Compound  Symmetry  Theory  Enthalpy of formation [eV atom⁻¹]
TaNb3Mo2C3  P3m1  PET-MAD-S 1.6 (machine-learned potential)  -0.47
Cd1 Pd1 Sc1 Zn1  F-43m, No. 216  hybrid DFT (HSE06)  -0.52
RbAgC2  P4/mmm  hybrid DFT (HSE06)  0.34
Zr2AgZn6  P6/mmm  SG4  -0.20